Simulation summary

Ti_Al in the Ru(0001)/a-Al2O3/Ru(0001) stack, 2.3 Å from the electrode's outer plane at interface 1, at a site bonded to 3 O + 2 Ru, 10.5×10¹³ per cm² / HSE06 (remark: one site in one model; another form of the defect shifts it differently; run without spin; only its sign was checked against measurements) / shift in electron barrier height (positive if the EWF increases): -0.18 eV